DFT results

Formula, Space group, Functional, "Resistivity × MFP, worst axis [×10⁻¹⁶ Ω m²]"
Ca2Au4Al3Ge, P-4m2, DFT-r2SCAN, 57.7
Zn12Bi, "I4/mmm, No. 139", DFT-r2SCAN, 11.0